{"compound": "amorphous SiO2 with 4.1×10¹⁴ OH/cm²", "system": "reaction Ru(PhEt)(Et-chd) → Ru(PhEt)* + Et-chd (Ru(PhEt)(Et-chd) = (1-ethyl-1,4-cyclohexadiene)(ethylbenzene)ruthenium) at a full inhibitor layer of (dimethylamino)trimethylsilane (bound by SiMe3(NMe2) + H* → SiC3H9* + C2H7N; 2.8 per nm²), 1.45 nm² cell", "method": "optB88-vdW//r2SCAN+rVV10", "remark": "not checked against measurements; a higher saddle may lie on the way; crowded by its periodic images; from a constrained structure, not a true saddle; one patch of a glass that a learned potential made; the constraint may raise the top; the slab has a lower form; the top is only rough", "E_TS − E_IS, with the adsorbed state as initial state (IS) [eV]": 4.07}
{"compound": "polar orthorhombic (Pca21) Hf0.5Zr0.5O2 with Ga on 12.5% of the cation sites and Ta on 12.5% of the cation sites", "system": "stress-free, one quasi-random Hf12Zr12Ga4Ta4O64 cell", "method": "HSE06 on r2SCAN+rVV10 geometries", "remark": "not checked against measurements", "theoretical bandgap (counting any defect levels) [eV]": 5.18}